{"formula": "Magnéli phase Ti₆O₁₁ (111) surface", "sg": "P-1, #2", "case": "slab: large", "xc": "r2SCAN", "adsorption energy of CO calculated with the r²SCAN functional [eV]": -0.696}